AgAl (space group I4mm, tetragonal) | mBEEF | density of states within about 0.4 eV of the Fermi energy: 0.347 states/eV per atom
BaPtSnGe₂ (space group I4mm, tetragonal), Ag(Pt) center, 1 in 5 | r2SCAN | lattice parameter a: 4.759 Å | lattice parameter c: 10.54 Å | ⟨dNN⟩ (dopant site, 5-fold coordination): 2.726 Å | ΔV_atom/V_atom: 1.566 %